Simulation summary

[HSE] fluorine incorporated in place of oxygen in an amorphous In-Zn-O network (In-to-Zn ratio of 1 to 2), Fermi level at the conduction band minimum, against ½F2 and ½O2 (remark: a learned potential made the glass; not checked against measurements; some sites trap no further electrons): SD of E_form over sites (charge state +1) = 0.33 eV
[DD-PBE0] substitutional Cl at the O site in a-InGaZnO with In:Ga:Zn = 3:1:1, Fermi level at the conduction band minimum, against ½Cl2 and ½O2 (remark: a learned potential made the glass; not checked against measurements; some sites trap no further electrons): SD of E_form over sites (charge state +1) = 0.72 eV
[r²SCAN] interstitial H in amorphous In-Ga-Sn oxide (In:Ga:Sn = 1:1:1), Fermi level at the conduction band minimum, against ½H2 (remark: a learned potential made the glass; not checked against measurements): SD of E_form over sites (charge state +1) = 0.23 eV, std. dev. of ΔE_f among defect sites (charge state -1, only hydride sites kept at -1) = 0.34 eV
[DD-PBE0] oxygen interstitial (O_i) in a-In-Ga-Zn-O with In:Ga:Zn = 4:1:1, Fermi level at the conduction band minimum, against ½O2 (remark: a learned potential made the glass; not checked against measurements, and a related check on crystals missed): SD of E_form over sites (charge state 0) = 0.24 eV, SD of E_form over sites (charge state -2) = 0.32 eV
[HISS] H_O (one H on an O site) in amorphous In-Al-Zn oxide with In:Al:Zn = 3:1:2, Fermi level at the conduction band minimum, against ½O2 and ½H2 (remark: a learned potential made the glass; not checked against measurements): SD of E_form over sites (charge state +1) = 0.67 eV
[r²SCAN] oxygen vacancy in amorphous Sn–Zn–O (Sn:Zn = 1:2), Fermi level at the conduction band minimum, against ½O2 (remark: a learned potential made the glass; not checked against measurements): SD of E_form over sites (charge state +2) = 0.79 eV
[HISS] an O vacancy holding one H in amorphous In-Hf oxide (In:Hf = 5:1), Fermi level at the conduction band minimum, against ½O2 and ½H2 (remark: a learned potential made the glass; not checked against measurements; some of its traps are shallow in r2SCAN, and may ionise in a larger cell): SD of E_form over sites (charge state -1) = 0.74 eV
[HISS] chlorine incorporated in place of oxygen in an amorphous In-Zn-O network (In-to-Zn ratio of 2 to 1), Fermi level at the conduction band minimum, against ½Cl2 and ½O2 (remark: a learned potential made the glass; not checked against measurements; some sites trap no further electrons): SD of E_form over sites (charge state +1) = 0.47 eV
[HISS] H_i defect in amorphous In-Nb oxide, cation ratio In:Nb = 5:1, Fermi level at the conduction band minimum, against ½H2 (remark: a learned potential made the glass; not checked against measurements; single trapped electrons weren't searched, and may be lower in hybrids): SD of E_form over sites (charge state +1) = 0.24 eV, std. dev. of ΔE_f among defect sites (charge state -1, only hydride sites kept at -1) = 0.27 eV
[HSE06 (relaxed in HSE06)] nitrogen incorporated in place of oxygen in an amorphous Ga-Zn-O network (Ga-to-Zn ratio of 5 to 1), Fermi level at the conduction band minimum, against ½N2 and ½O2 (remark: a learned potential made the glass; not checked against measurements, and a related check on crystals missed): SD of E_form over sites (charge state +1) = 0.47 eV, SD of E_form over sites (charge state 0) = 0.16 eV, SD of E_form over sites (charge state -1) = 0.22 eV
[HSE] oxygen vacancy in amorphous Sn–Zn–O (Sn:Zn = 1:1), Fermi level at the conduction band minimum, against ½O2 (remark: a learned potential made the glass; not checked against measurements): SD of E_form over sites (charge state +2) = 0.71 eV
[DD-PBE0] H_i defect in amorphous In-Ti oxide, cation ratio In:Ti = 5:1, Fermi level at the conduction band minimum, against ½H2 (remark: a learned potential made the glass; not checked against measurements; single trapped electrons weren't searched, and may be lower in hybrids): SD of E_form over sites (charge state +1) = 0.28 eV, std. dev. of ΔE_f among defect sites (charge state -1, only hydride sites kept at -1) = 0.28 eV
[r²SCAN] interstitial fluorine in amorphous In₂O₃, Fermi level at the conduction band minimum, against ½F2 (remark: a learned potential made the glass; not checked against measurements): SD of E_form over sites (charge state -1) = 0.25 eV
[r²SCAN] V_O in a-In-Mg-Zn-O (In:Mg:Zn = 3:1:2), Fermi level at the conduction band minimum, against ½O2 (remark: a learned potential made the glass; not checked against measurements; some of its traps are shallow in r2SCAN, and may ionise in a larger cell): SD of E_form over sites (charge state 0) = 0.46 eV